Within HSE06 on r2SCAN geometries, an In atom (neighbours O at 2.01, 2.08, 2.23 and 2.31 Å; H at 1.84 Å; nearest metal Ga at 3.10 Å; 1.84 Å from the defect) at an O vacancy holding two H (charge +2; as one H on metal and a hydroxyl; the missing O was bonded to 3 In; nearest metals In at 2.0 Å, In at 2.2 Å, In at 2.2 Å, Ga at 3.0 Å and Zn at 3.1 Å) in amorphous In-Ga-Zn-O (In:Ga:Zn = 4:2:3) (remark: such values missed their lab check, which had only other elements; a learned potential made the glass) is found to have a nuclear quadrupole interaction constant C_Q(¹¹⁵In) of 323 MHz and an EFG asymmetry parameter η of 0.87.